Mg3Rh2Ga3 (No. 63) / r²SCAN / nearest neighbours (Rh–Ga): 2.49 Å / nearest neighbours (Mg–Rh): 2.77 Å / nearest neighbours (Mg–Ga): 2.78 Å
Ag2MnTi2S6 (No. 162) / r²SCAN / nearest neighbours (Ti–S): 2.46 Å / nearest neighbours (Mn–S): 2.51 Å / nearest neighbours (Ag–S): 2.73 Å
RbSnBrCl2 (No. 11) / r2SCAN+rVV10 / nearest neighbours (Sn–Cl): 2.49 Å / nearest neighbours (Sn–Br): 2.72 Å / nearest neighbours (Rb–Cl): 3.31 Å
Mg4In2Ga5 (No. 10) / r²SCAN / nearest neighbours (Ga–Ga): 2.72 Å / nearest neighbours (Mg–Ga): 2.85 Å / nearest neighbours (In–Ga): 2.99 Å
YPd2Al2 (No. 129) / r²SCAN / nearest neighbours (Pd–Al): 2.44 Å / nearest neighbours (Y–Pd): 3.24 Å
Ba6GaI5 (No. 12) / r2SCAN+rVV10 / nearest neighbours (Ba–Ga): 3.25 Å / nearest neighbours (Ba–I): 3.51 Å
SrCaCu2Sb2 (No. 164) / r²SCAN / nearest neighbours (Cu–Sb): 2.58 Å / nearest neighbours (Ca–Cu): 3.25 Å / nearest neighbours (Sr–Sb): 3.41 Å
Tl2CdUS4 (No. 10) / r2SCAN+rVV10 / nearest neighbours (U–S): 2.68 Å / nearest neighbours (Cd–S): 2.74 Å / nearest neighbours (Tl–S): 3.14 Å
K2PdPuO6 (No. 139) / r²SCAN / nearest neighbours (Pu–O): 1.84 Å / nearest neighbours (Pd–O): 1.94 Å / nearest neighbours (K–O): 2.89 Å
Gd(TeO3)Br (No. 62) / r²SCAN / nearest neighbours (Te–O): 1.85 Å / nearest neighbours (Gd–O): 2.22 Å / nearest neighbours (Gd–Br): 2.99 Å
Nb3SBr6Cl (No. 156) / r2SCAN+rVV10 / nearest neighbours (Nb–S): 2.39 Å / nearest neighbours (Nb–Br): 2.55 Å / nearest neighbours (Nb–Cl): 2.71 Å
CsSrCdBr5 (No. 15) / r2SCAN+rVV10 / nearest neighbours (Cd–Br): 2.60 Å / nearest neighbours (Sr–Br): 2.91 Å / nearest neighbours (Cs–Br): 3.47 Å
CsMgInCl6 (P312) / r2SCAN+rVV10 / nearest neighbours (Mg–Cl): 2.50 Å / nearest neighbours (In–Cl): 2.53 Å / nearest neighbours (Cs–Cl): 3.43 Å
Sc5Ti (No. 65) / r²SCAN / nearest neighbours (Sc–Sc): 3.15 Å / nearest neighbours (Sc–Ti): 3.15 Å
YScMg4 (C2/m) / r²SCAN / nearest neighbours (Mg–Mg): 3.09 Å / nearest neighbours (Sc–Mg): 3.23 Å / nearest neighbours (Y–Mg): 3.30 Å
Fr2RbPuCl6 (Fm-3m) / r2SCAN+rVV10 / nearest neighbours (Pu–Cl): 2.69 Å / nearest neighbours (Rb–Cl): 3.05 Å / nearest neighbours (Fr–Cl): 4.07 Å
K6AuH2F3 (No. 12) / r²SCAN / nearest neighbours (K–F): 2.61 Å / nearest neighbours (K–H): 2.82 Å / nearest neighbours (K–Au): 3.09 Å
CsKFe2I8 (No. 12) / r2SCAN+U+rVV10 / nearest neighbours (Fe–I): 2.55 Å / nearest neighbours (K–I): 3.60 Å / nearest neighbours (Cs–I): 3.80 Å
La2YHfN4 (No. 10) / r²SCAN / nearest neighbours (Hf–N): 2.29 Å / nearest neighbours (Y–N): 2.43 Å / nearest neighbours (La–N): 2.56 Å
CoRh (Pmma) / r²SCAN / nearest neighbours (Co–Rh): 2.55 Å
CsNaAc2O4 (No. 63) / r²SCAN / nearest neighbours (Na–O): 2.21 Å / nearest neighbours (Ac–O): 2.46 Å / nearest neighbours (Cs–O): 3.14 Å
C16H16N4O4 (P-1) / r2SCAN+rVV10 / nearest neighbours (H–N): 1.02 Å / nearest neighbours (C–H): 1.08 Å / nearest neighbours (C–O): 1.26 Å / nearest neighbours (C–N): 1.32 Å / nearest neighbours (C–C): 1.38 Å
Ba2Mg3Au2 (No. 12) / r²SCAN / nearest neighbours (Mg–Au): 2.81 Å / nearest neighbours (Ba–Au): 3.39 Å
PuPt2Si2 (No. 129) / r²SCAN / nearest neighbours (Pt–Si): 2.40 Å / nearest neighbours (Pu–Si): 3.21 Å
Sr2IrP (No. 11) / r2SCAN+rVV10 / nearest neighbours (Ir–P): 2.32 Å / nearest neighbours (Sr–P): 2.97 Å
Y8AsP4S3 (No. 166) / r²SCAN / nearest neighbours (Y–P): 2.79 Å / nearest neighbours (Y–As): 2.85 Å / nearest neighbours (Y–S): 2.85 Å
NaP2TeO8 (No. 12) / r²SCAN / nearest neighbours (P–O): 1.47 Å / nearest neighbours (Te–O): 2.04 Å / nearest neighbours (Na–O): 2.29 Å
RbNi(SeO4)2 (No. 148) / r2SCAN+U / nearest neighbours (Se–O): 1.62 Å / nearest neighbours (Ni–O): 1.96 Å / nearest neighbours (Rb–O): 3.00 Å
Na2YInBr6 (No. 146) / r2SCAN+rVV10 / nearest neighbours (Y–Br): 2.79 Å / nearest neighbours (Na–Br): 2.89 Å / nearest neighbours (In–Br): 3.15 Å
Eu2Mn(BO3)2 (No. 12) / r2SCAN+U / nearest neighbours (B–O): 1.37 Å / nearest neighbours (Mn–O): 2.16 Å / nearest neighbours (Eu–O): 2.58 Å
C7H5BrCl2O2 (P-1) / r2SCAN+rVV10 / nearest neighbours (H–O): 0.97 Å / nearest neighbours (C–H): 1.08 Å / nearest neighbours (C–O): 1.34 Å / nearest neighbours (C–C): 1.39 Å / nearest neighbours (C–Cl): 1.72 Å / nearest neighbours (C–Br): 1.88 Å
C12H9ClN4O3 (No. 9) / r2SCAN+rVV10 / nearest neighbours (H–N): 1.02 Å / nearest neighbours (C–H): 1.08 Å / nearest neighbours (C–O): 1.23 Å / nearest neighbours (O–N): 1.24 Å / nearest neighbours (C–N): 1.32 Å / nearest neighbours (C–C): 1.37 Å